Simulation summary

compound, symmetry, theory, remark, formation energy per atom [eV/atom]
Ca2Pd3Sn2, R3m, r²SCAN+SOC, doubtful: it includes the strain energy of another functional's geometry, -0.72
SrIrIn₂Ga₂ intermetallic, "Pmma, orthorhombic", DFT (PBEsol), -, -0.49
CsRbCd₂SbAs, "Imm2, orthorhombic", r²SCAN+SOC, -, -0.52
Zr3Ti5Co2Ag6, I4mm, MACE-MPA-0 (machine-learned potential), -, -0.05
Lu₂Sc₂CS₃, "Cmmm, orthorhombic", HSE06 hybrid DFT, doubtful: it includes the strain energy of another functional's geometry, -1.75
Ti₃Fe₅RuGe₃ (titanium iron ruthenium germanide), "Imm2, orthorhombic", DFT-LDA, doubtful: it includes the strain energy of another functional's geometry, -0.64
Sr₄Li₄Cu₃AgO₈, "Pm, monoclinic", DFT (PBEsol), -, -1.72
Zr₄NiCu intermetallic, "P4/mcc, tetragonal", DFT (PBEsol), -, -0.25